Calculated properties

Formula, Case, Functional, Remark, Result
tungsten interfacial diffusion at the coincidence-lattice interface of Ru(0001) against N-terminated TiN(111), "matched at 16:13 surface cells, rotated by 13.9°, TiN strained by 0.3% and 0.3%", DFT (r2SCAN), this method missed its lab check; an idealized interface, W–V pair migration energy along [2-1-10] (Ru sites) 2.70 eV; W–V pair migration energy along [01-10] (Ru sites) 2.70 eV
W diffusion along the Σ13 (31-40)[0001] symmetric tilt grain boundary in hcp Ru, -, DFT (r2SCAN), this method missed its lab check, W–V pair migration energy along [0001] (Ru sites) 1.60 eV; W–V pair migration energy along [5-720] (Ru sites) 1.67 eV; diffusion barrier of the W interstitial or interstitialcy along [0001] 0.85 eV